Pd14CrTe (space group P4/mmm, no. 123)
functional: HSE06
density of states within about 0.4 eV of the Fermi level: 0.697 states/eV per atom
spin polarisation near the Fermi level: 40.93 %
largest spin moment on one atom: 3.686 μB

IrCuZnGa, (100) film, about 10 Å thick, with Li for the outermost Cu
functional: r2SCAN
work function: 4.18 eV

(0001) Au3V surface (space group P6_3/mmc, no. 194), film 4.6 angstroms in thickness
functional: MS-PBEl
remark: not the ground state; doubtful: it includes the strain energy of another functional's geometry
surface energy: 0.91 J/m²

AgCu3Br2Cl6 (space group Cm, no. 8)
functional: r2SCAN+D3(BJ)
remark: doubtful: a missing or small moment may come from starting with too little spin, or none
density of states within about 0.4 eV of the Fermi level: 0.255 states/eV per atom
spin polarisation near the Fermi level: -31.17 %

MgHf2C (space group R-3m), (11-20) surface, 6.5 Å film
functional: r2SCAN
density of states within about 0.2 eV of the Fermi level: 0.809 states/eV per atom

Tl2HgGeBr6 (space group R3), Pb substituting for Tl (site 1 of 2), 1 in 6
functional: DD-RSH-CAM
remark: doubtful
net spin moment of the cell: 0.500 μB
largest spin moment on one atom: 0.189 μB

NbSi3C4 (space group Pm), neutral Si vacancy (site 4 of 6), 32-atom cell
functional: r2SCAN
mean outward shift of the defect site's first shell of neighbours: 0.226 Å
largest shift of a host atom: 0.454 Å

Ge2Si2C (space group Cm), (010) surface, 7.2 Å film
functional: HSE06
calculated smallest direct gap: 0.720 eV